Simulation summary

compound  space group  system  theory  remark  result
hexagonal BaBr2(10-10) slab  -  21.9-Å-thick slab  MS1  doubtful: it includes the strain energy of another functional's geometry  surface energy 0.19 J/m2
Ti2NbCo6Al3  Pmm2  -  r²SCAN  -  density of states within about 0.4 eV of the Fermi level 0.696 states/eV per atom
Tl2PtCl5Br  I4mm  (100) surface, 6.9 Å film  GGA-PBEsol  -  calculated smallest direct gap 1.619 eV
NiCu(1 0 0) slab  Pnma  7.0-Å-thick slab  r²SCAN  -  density of states within about 0.2 eV of the Fermi level 0.692 states/eV per atom; spin polarisation near the Fermi level -54.64 %; largest spin moment on one atom 0.867 μB